First-principles data

| crystal | system | method | remark | oxygen-17 quadrupolar coupling C_Q [MHz] | electric-field-gradient (EFG) asymmetry η |
|---|---|---|---|---|---|
| amorphous Ga-Zn oxide (Ga:Zn = 1:2) | O atom (bonded to 4 Zn; 3.34 Å from the defect) at an O vacancy (charge +2; the missing O was bonded to 1 Ga and 3 Zn; nearest metals Ga at 2.1 Å, Zn at 2.2 Å, Zn at 2.4 Å, Zn at 3.1 Å and Zn at 3.1 Å) | DFT (r2SCAN) | such values missed their lab check; a learned potential made the glass | 3.42 | 0.60 |